Computed values

Task: estimate the PET-OMAD-S (machine-learned potential) result for FeCrB8 [P2/m].
Answer: arithmetic mean of the Voigt and Reuss shear moduli 210.6 GPa, E_VRH 500.2 GPa, frequency of the highest optical mode at Γ in the computed cell 913.4 cm^-1, ΔE_mix vs. Pnnm FeB4 and Pnnm CrB4 -6.339 meV atom⁻¹, Hill-averaged Poisson ratio 0.187 and speed of sound (longitudinal, polycrystalline) 10.98 km s⁻¹

Task: estimate the MACE-MPA-0 (machine-learned potential) result for GaInZnS4 [I-4].
Answer: arithmetic mean of the Voigt and Reuss shear moduli 23.57 GPa, E_VRH 59.76 GPa, C11 59.51 GPa, C12 36.42 GPa, C13 31.39 GPa and C33 68.90 GPa

Task: estimate the PET-MAD-S 1.6 (machine-learned potential) result for AgAuCaSiGe [C2221].
Answer: arithmetic mean of the Voigt and Reuss shear moduli 34.45 GPa, E_VRH 90.90 GPa, frequency of the highest optical mode at Γ in the computed cell 366.4 cm^-1, ΔE_mix vs. I-4m2 CaAuAgGe2 and I-4m2 CaAuAgSi2 0.539 meV atom⁻¹, Hill-averaged Poisson ratio 0.319 and speed of sound (longitudinal, polycrystalline) 4.144 km s⁻¹

Task: estimate the DFT-PBEsol result for BSi2P [I-42d].
Answer: arithmetic mean of the Voigt and Reuss shear moduli 96.39 GPa, E_VRH 229.5 GPa, C11 221.5 GPa, C12 75.52 GPa and C13 74.71 GPa

Q: What does EAM (force field) give for Ag2Ni5 [I4/mmm]?
A: The arithmetic mean of the Voigt and Reuss shear moduli is 39.75 GPa, the E_VRH is 106.8 GPa, the C11 is 164.6 GPa, the C12 is 62.42 GPa, the C13 is 107.0 GPa and the C33 is 143.4 GPa.

Q: What does HSE12 give for ThAgLiRb2O4 [Cm]?
A: The arithmetic mean of the Voigt and Reuss shear moduli is 19.68 GPa, the E_VRH is 51.93 GPa, the frequency of the highest optical mode at Γ in the computed cell is 622.7 cm^-1, the Hill-averaged Poisson ratio is 0.319, the speed of sound (longitudinal, polycrystalline) is 3.503 km s⁻¹ and the vt (polycrystal) is 1.806 km s⁻¹.

Q: What does DFT-r2SCAN give for CsCl-type cesium iodide [Pm-3m] (P = 2 GPa)?
A: The arithmetic mean of the Voigt and Reuss shear moduli is 11.81 GPa, the E_VRH is 30.00 GPa, the C11 is 34.96 GPa, the C12 is 15.18 GPa and the C44 is 13.29 GPa.
When CsI (CsCl structure, Pm-3m) at ambient pressure is measured, the C11 is 24.6 GPa (298 K, adiabatic). When CsI (CsCl type, Pm-3m) at ambient pressure is measured, the C12 is 6.7 GPa (single crystal, 298 K) and the C44 is 6.44 GPa (single crystal, 286 K, adiabatic). When CsI (cubic, Pm-3m) at ambient pressure is measured, the shear modulus is 7.1 GPa (293 K, polycrystalline average calculated from single-crystal elastic data) and the Young's modulus is 18 GPa (polycrystal, 293 K).

Q: What does SevenNet-l3i5 (machine-learned potential) give for RhLaLi2O4 [P2/m]?
A: The arithmetic mean of the Voigt and Reuss shear moduli is 29.79 GPa, the E_VRH is 78.47 GPa, the Hill-averaged Poisson ratio is 0.317, the speed of sound (longitudinal, polycrystalline) is 4.501 km s⁻¹, the vt (polycrystal) is 2.329 km s⁻¹ and the ΘD (elastic) is 338.3 K.